| compound | system | method | remark | result |
|---|---|---|---|---|
| the reaction AlH(CH3)F* → AlH(CH3)* + F* on Al/Ir-terminated IrAl(110) | - | RPBE//rev-vdW-DF2 | a bond is so stretched that an adsorbate may be little more than its pieces; the saddle has no imaginary mode on a rigid slab | activation barrier from the adsorbed reactant 1.14 eV |
| N_O defect in a-In-Ga-Zn-O with a cation ratio of In:Ga:Zn = 4:1:1 | O site, defect-free cell: d(O–Ga) = 2.00 Å, d(O–Zn) = 2.07 Å, d(O–In) = 2.27, 2.30 Å | HSE06 (relaxed in HSE06) | a learned potential made the glass; not checked against measurements, and a related check on crystals missed; one site in one model; includes a lasting rearrangement of the glass | transition level below conduction band (+1/0) -0.08 eV; transition level below conduction band (0/-1) 0.57 eV; transition level above valence band (+1/0) 2.51 eV; transition level above valence band (0/-1) 1.86 eV |
| pair of neutral Kr and Rb atoms in vacuum | unrestricted formalism, lowest electronic state obtained | scalar-relativistic LDA | unlike r2SCAN's | net number of unpaired spins (1.3 Å apart) 1 |
| gas-phase oxidative addition Rh(C2H4)(acac) + SiH2Cl2 → Rh(SiH2Cl)(C2H4)(acac)Cl | acac: acetylacetonate | PBE0-D3(BJ)//ωB97X-D3(BJ) | the same calculation in ωB97M-V missed its lab check on transition metals' reaction enthalpies; the bond is only partly broken in the product | reaction enthalpy at 298 K -125.8 kJ/mol |
| surface reaction cyclo[C(CH<sub>2</sub>CH<sub>3</sub>)(SiI)CHCHCHCH](ads) → EtCp(ads) + SiI(ads) on Ru/Si-terminated RuSi(110) (CsCl structure) | - | harmonic transition-state theory on optB88-vdW//rev-vdW-DF2 | the same calculation in rev-vdW-DF2 missed its lab check on barriers | log10 of the forward rate constant in s⁻¹ (200 °C) 7.6; log10 of the forward rate constant in s⁻¹ (300 °C) 8.7; log10 of the forward rate constant in s⁻¹ (400 °C) 9.4; log10 of the backward rate constant in s⁻¹ (300 °C, per site at unit coverages) 8.9 |
| interstitial H in amorphous InGaZnO4 of low density (5.24 g/cm³) | mean over O sites bonded to 2 In + 1 Zn | r2SCAN meta-GGA | a learned potential made the glass; not checked against measurements | energy relative to the average O site (charge +1) -0.31 eV |
| the reaction HCN* → CN* + H* on Si-terminated MnP-type RhSi(011) (axes b < a < c) | - | rev-vdW-DF2 | - | C-H distance in the transition state (breaking bond) 1.62 Å; magnitude of the transition state's imaginary frequency (rigid slab) 714 cm-1; net Bader charge on the adsorbate in the transition state -0.93 e; zero-point correction to the forward barrier -0.15 eV |
| Σ5 (310)[001] symmetric tilt GB in CsCl-type NiAl with Co on Al sites | number of solute atoms per unit GB area = 1.29 nm⁻² | r2SCAN + Landauer transport | this method missed its lab check on pure metals' clean boundaries; the functionals differ widely on the added resistance; what a magnetic solute adds depends strongly on the functional; may not be converged | specific resistance added to the clean boundary's -0.005 fΩ m²; specific resistance 0.570 fΩ m²; mean electron reflection probability 36.3 %; Landauer conductance per area 0.6374 ×10¹⁵ S/m² |